DFT results

a-In-Ga-O (cation ratio In:Ga = 1:5), O atom (bonded to 1 In and 2 Ga; to 1 In and 1 Ga without the defect; 3.83 Å from the defect) at interstitial H (charge -1; as a hydroxyl; nearest metals Ga at 2.6 Å, In at 2.7 Å, Ga at 2.8 Å, Ga at 2.9 Å and Ga at 3.2 Å)
functional: r2SCAN meta-GGA
remark: such values missed their lab check; a learned potential made the glass; metals trap two of the electrons, and in HSE06 such forms are almost never as stable as charge +1; includes a lasting rearrangement of the glass
¹⁷O C_Q: 5.86 MHz
electric-field-gradient (EFG) asymmetry η: 0.56

a-In-Ga-O (cation ratio In:Ga = 1:2), O atom (bonded to 2 In and 1 Ga; 3.79 Å from the defect) at an O vacancy holding one H (charge -1; as H on metal; the missing O was bonded to 2 In and 2 Ga; nearest metals In at 1.8 Å, Ga at 2.0 Å, In at 2.1 Å, Ga at 2.5 Å and Ga at 3.7 Å)
functional: LAK on r2SCAN geometries
remark: such values missed their lab check; a learned potential made the glass; metals trap two of the electrons, and in HSE06 such forms are almost never as stable as charge +1
¹⁷O C_Q: 5.62 MHz